Calculated properties

Compound & Space group & Case & Theory & Remark & Result \\
\hline
ZrTiSe2Te2 & Pm & ultrathin sheet, 1 layer & SevenNet-0 (machine-learned potential) & doubtful: it includes the strain energy of another functional's geometry & formation energy -1.02 eV/atom \\
MoReS3Se & Pm & Cl substituting for S (site 3 of 6), 16.7% Cl & PBE+D3(BJ) & - & density of states within about 0.4 eV of the Fermi level 0.399 states/eV per atom \\
PdNiGe2 & P2_1/m & - & DFT (PBEsol) & - & formation energy -0.43 eV/atom \\
Zn2PI & R3m & ultrathin sheet, 1 layer & PBE+D3 & - & computed smallest direct gap 1.176 eV \\
CdMnTe2 & Pmn2_1 & - & DFT (PBE) & not the ground state & formation energy -0.25 eV/atom \\
CuPt-ordered In2PAs & - & neutral arsenic on the phosphorus site, 28-atom cell & hybrid DFT (HSE06) & - & computed widest gap near the Fermi level 0.919 eV; computed gap between filled and empty levels 0.919 eV \\
Ru5Pt3 & P-6m2 & - & DFT (PBEsol) & - & density of states within about 0.4 eV of the Fermi level 1.034 states/eV per atom \\
VSe2 & P-3m1 & ultrathin sheet, 1 layer & vdW-DF-cx & not the ground state; doubtful: it includes the strain energy of another functional's geometry & formation energy -0.64 eV/atom \\